SiMe3(OH) adsorbed on bare monoclinic HfO2(-111) (associative (non-dissociative) adsorption at 0.76 nm⁻²) was studied in r2SCAN+rVV10 (remark: at best metastable, as a reacted form is lower in r2SCAN+rVV10), where its net Bader charge on the adsorbate equals 0.02 e and its vacuum level shift on adsorption equals -0.58 eV.
Within rev-vdW-DF2, Si2H6 on the Ni-terminated (100) surface of δ-Ni2Si (axes b < a < c) bearing 13.4 Si atoms per nm² (in-plane cell area 1.05 nm²) is found to have a net Bader charge on the adsorbate of -0.03 e, a work function change on adsorption of -0.12 eV and a highest harmonic wavenumber of the adsorbate of 2159 cm-1.
Within rev-vdW-DF2, Si* on Ru(0001) with 11.8 pre-adsorbed Si* per nm² (in-plane cell area 1.02 nm²) (remark: the layer has a lower arrangement that the search missed) is found to have a net Bader charge on the adsorbate of 0.21 e, a work function change on adsorption of -0.10 eV and a highest harmonic wavenumber of the adsorbate of 305 cm-1.
cyclo[CCHCHCHCH] adsorbed on Si-terminated NiSi2(111) precovered with 15.6 Si per nm² (1.15 nm² cell) was studied in rev-vdW-DF2 (remark: the surface itself rearranges; the layer rearranges into a lower form than its reference), where its net Bader charge on the adsorbate equals -1.23 e, its work function change on adsorption equals -0.63 eV and its highest harmonic wavenumber of the adsorbate equals 3131 cm-1.
Within r2SCAN+rVV10, RuCp2 adsorbed on bare α-Al2O3(1-102) (associative (non-dissociative) adsorption at 0.82 nm⁻²) is found to have a net Bader charge on the adsorbate of -0.02 e and a vacuum level shift on adsorption of -0.26 eV.
Within r2SCAN+rVV10, aniline adsorbed on bare InAs(110) (coverage 0.64 per nm², intact) is found to have a net Bader charge on the adsorbate of 0.07 e and a vacuum level shift on adsorption of -0.64 eV.
SiMe2(NMe2)2 adsorbed on bare In0.5Ga0.5As(110) (associative (non-dissociative) adsorption at 0.69 nm⁻²) was studied in r2SCAN+rVV10 (remark: the alloy is an ordered stand-in), where its net Bader charge on the adsorbate equals 0.05 e and its vacuum level shift on adsorption equals -0.88 eV.
NO adsorbed on (CH3)3CN-precovered Mo(110) with 2.9 (CH3)3CN per nm² (in-plane cell area 1.75 nm²) was studied in rev-vdW-DF2, where its net Bader charge on the adsorbate equals -1.44 e, its work function change on adsorption equals 0.07 eV and its highest harmonic wavenumber of the adsorbate equals 663 cm-1.
Within rev-vdW-DF2, Rh(acac)3 on the H-covered Rh(211) surface (H coverage 10.1 nm⁻²) (1.78 nm² cell, acac: acetylacetonate) is found to have a net Bader charge on the adsorbate of 0.02 e, a work function change on adsorption of -1.73 eV and a highest harmonic wavenumber of the adsorbate of 3115 cm-1.
Al(CH3)Cp adsorbed on Al-terminated NiAl(100) was studied in rev-vdW-DF2 (remark: an adsorbate's ring lies on the surface, and has nearly left its metal), where its net Bader charge on the adsorbate equals -2.27 e, its work function change on adsorption (one adsorbate per 1.0 nm²) equals 0.24 eV and its highest harmonic wavenumber of the adsorbate equals 3006 cm-1.
RhCl3 on the Si-terminated RhSi(011) surface (MnP type, axes b < a < c) with a precoverage of 15.2 H per nm² (in-plane cell area 1.58 nm²) was studied in rev-vdW-DF2 (remark: an adsorbed state may be short-lived), where its net Bader charge on the adsorbate equals -1.33 e, its work function change on adsorption equals 0.66 eV and its highest harmonic wavenumber of the adsorbate equals 345 cm-1.
Within rev-vdW-DF2, SiH3SiH2 adsorbed on (112)-oriented, Si-terminated tetragonal MoSi2 after prior adsorption of 4.8 Cl atoms/nm² (in-plane cell area 1.24 nm²) (remark: the surface itself rearranges; the layer rearranges into a higher form than its reference, and a lower one may exist) is found to have a net Bader charge on the adsorbate of 0.18 e, a work function change on adsorption of -0.45 eV and a highest harmonic wavenumber of the adsorbate of 2181 cm-1.